Calculated properties

Crystal; System; Method; Remark; Adsorption-induced change in the spin magnetic moment of the ferromagnetic slab [μB per molecule]
bare Ni(111) substrate; ordered monolayer of the phosphonic acid C8H19O3P (R-PO(OH)2 → RPO3H* + ½ H2, R = octyl), 3.85 molecules per square nanometre, with 1 in the computational cell; rev-vdW-DF2; "not checked against measurements; uncertain by about 0.2 μB"; 0.2